WCl6 adsorbed on bare Mo(110), coverage 0.89 per nm², intact by rev-vdW-DF2 (remark: the same calculation in r2SCAN+rVV10 missed its lab check; at best metastable, as a reacted form is lower in r2SCAN+rVV10) => adsorption energy (negative if bound) -3.54 eV